Calculated properties

With r2SCAN meta-GGA, we obtain for BeSc2S4 (Pnma) a density of 2.76 g/cm3, a decomposition energy ΔEd (compound minus competing phases) of 29 meV atom⁻¹ and a cohesive energy Ec of 5.27 eV per atom.
With r2SCAN meta-GGA, we obtain for Ba8AcZn3Ta6O27 (P-31m, No. 162) a density of 8.18 g/cm3, a decomposition energy ΔEd (compound minus competing phases) of 30 meV atom⁻¹, a cohesive energy Ec of 6.41 eV per atom and a DOS at the Fermi level of 0.23 per eV per atom.
With r²SCAN+rVV10, we obtain for the sodium scandium ruthenium iodide NaSc6RuI12 (R3, No. 146) a shear modulus μ of 12 GPa and a Young's modulus (Y) of 28 GPa.
With r2SCAN meta-GGA, we obtain for the praseodymium osmium germanide Pr3Os4Ge13 (Pm-3n, No. 223) an E_f of -0.31 eV per atom.
Calculations on the hafnium titanium lead carbide HfTi2Pb2C2 (R-3m, No. 166) with r2SCAN meta-GGA yield a magnetization M of 0.00 μ_B/atom.
With r2SCAN meta-GGA, we obtain for the zinc rhodium vanadium oxide Zn2RhV3O8 (R-3m, No. 166) a calculated band gap of 0.63 eV.
Calculations on K3Ta2As4O12Cl (P-3, No. 147) with r2SCAN meta-GGA yield a magnetization M of 0.00 μ_B/atom.
Calculations on the zinc indium tin oxide ZnIn2SnO6 (R3, No. 146) with HSE06 hybrid DFT yield a calculated minimum direct band gap of 2.89 eV and a calculated band gap including spin-orbit coupling of 2.88 eV.
Calculations on La4O4TeSe (01-12) (P-3m1, No. 164) with r2SCAN meta-GGA yield a VBM depth below vacuum of 3.82 eV.
With r²SCAN+rVV10, we obtain for Ba7Cu2Bi (Cmc21) a density of 4.83 g/cm3, a decomposition energy ΔEd (compound minus competing phases) of 68 meV atom⁻¹, a cohesive energy Ec of 2.89 eV per atom and a DOS at the Fermi level of 0.73 per eV per atom.
Calculations on the sodium manganese telluride NaMnTe2 (P-3m1, No. 164) with r2SCAN meta-GGA yield a calculated band gap of 0.00 eV.
Calculations on Mg3NiV4P16O48 (P2, No. 3) with r²SCAN+U yield an E_f of -2.51 eV per atom.